polar orthorhombic (Pca2_1) HfO$_2$, Ca on 3.12% of cation sites, compensating O vacancies on 1.56% of O sites, uncompensated O vacancies on 1.56% of O sites, stress-free, Hf$_{31}$CaO$_{62}$ SQS supercell, one configuration; r2SCAN+rVV10 (remark: not checked against measurements); a: 5.231 Å; unit-cell parameter b: 5.017 Å; c-axis lattice parameter: 5.056 Å
ordinary bond between two Si atoms near the SiO$_2$/Si(001) boundary in model 2, 1.9 Å into the Si from interface 1, total charge 0, reaction: Si-Si + H2O → Si-OH + H-Si; RPBE + transition-state theory with a kT/h prefactor (remark: one path at one site in one model; not checked against measurements); log10 of the forward rate constant (s⁻¹) from the ZPE-corrected barrier at 125 °C: -6.1; log10 of the forward rate constant (s⁻¹) from the ZPE-corrected barrier at 400 °C: 1.9; common logarithm of the zero-point-corrected back-reaction rate in s⁻¹ at 125 °C: -10.2; common logarithm of the zero-point-corrected back-reaction rate in s⁻¹ at 400 °C: -0.5
aqueous cleavage of the Zr-O bond of Zr(OH)3-OSi(OH)3 (a cluster model of a silicate of Zr) by water, microsolvated by 3 additional waters, hydrolysis in pure water; r2SCAN-D4/SMD//B3LYP-D4 (remark: this method missed its lab check; the metal has fewer neighbors than in many solids, so may react far more easily than its film; the metal may hold too few waters; ωB97M-V's barriers on metals are below measured ones; forms with a further bridge, which can be much lower, were left out); largest free energy barrier at 25 °C measured from the reactants or any preceding minimum: 46.4 kJ mol⁻¹; log10 of the Eyring rate constant per bond (s⁻¹) in pure water at 25 °C: 4.7
an adatom of W on free-standing monolayer WS2 (2H) under 2% biaxial compression; DFT-HSE06 (remark: the same atoms are lower as another defect; the spin is unsure; such sites, shapes and spins missed their lab check); net spin magnetic moment (q = -1): 3 μB